Computed values

m-zirconium oxide, substitutional Rh on the Zr site (RhZr), charge -3, atom: Zr with 7 O at 2.07 to 2.32 Å and 1 Rh at 2.72 Å, 2.7 Å from the defect
functional: r²SCAN
ground-state Bader charge of Zr: 2.55 e
Zr Bader charge variation ΔQ with respect to the perfect lattice: -0.11 e